DFT results

- single Ir adatom on α-cristobalite SiO2(101) with 4.9 Cl per nm², unreacted with the surface: DFT (PBEsol) (remark: the same calculation in r2SCAN+rVV10 missed its lab check; rests on an intact structure that is metastable against reacting with the surface) atomic binding energy to the surface, referenced to the atom in vacuum (positive if bound) 2.30 eV
- individual iridium adatom on the surface of monolayer 1T-HfS₂, including any reaction with the surface: rev-vdW-DF2 (remark: the same calculation in r2SCAN+rVV10 missed its lab check; it reacts with the surface, and a lower structure may well be missing) atomic binding energy to the surface, referenced to the atom in vacuum (positive if bound) 5.25 eV
- single Rh atom adsorbed on the H-passivated Si(100)-2×1 surface with one H per dimer atom, including any reaction with the surface: HSE06+D3(BJ)//r2SCAN+rVV10 (remark: the same calculation in r2SCAN+rVV10 missed its lab check; an atom lies within the surface; it reacts with the surface, and a lower structure may well be missing) atomic binding energy to the surface, referenced to the atom in vacuum (positive if bound) 4.42 eV
- single Al adatom on 4H-SiC(0001), with one H on each top Si atom, unreacted with the surface: HSE06+D3(BJ)//r2SCAN+rVV10 (remark: the same calculation in r2SCAN+rVV10 missed its lab check) atomic binding energy to the surface, referenced to the atom in vacuum (positive if bound) 0.55 eV
- a single Sn adatom on bare β-Mo2N(001), unreacted with the surface: RPBE (remark: the same calculation in r2SCAN+rVV10 missed its lab check) atomic binding energy to the surface, referenced to the atom in vacuum (positive if bound) 3.52 eV
- Cu adatom on Ru(0001), unreacted with the surface: RPBE (remark: the same calculation in r2SCAN+rVV10 missed its lab check) atomic binding energy to the surface, referenced to the atom in vacuum (positive if bound) 2.79 eV
- Au adatom on Ag(111), unreacted with the surface: RPBE (remark: the same calculation in r2SCAN+rVV10 missed its lab check) atomic binding energy to the surface, referenced to the atom in vacuum (positive if bound) 2.13 eV
- one Pt atom on an otherwise adsorbate-free monoclinic HfO₂(-111) slab, unreacted with the surface: DFT (PBEsol) (remark: the same calculation in r2SCAN+rVV10 missed its lab check; rests on an intact structure that is metastable against reacting with the surface; a lower structure may have been missed; the program warned about an electronic state) atomic binding energy to the surface, referenced to the atom in vacuum (positive if bound) 3.40 eV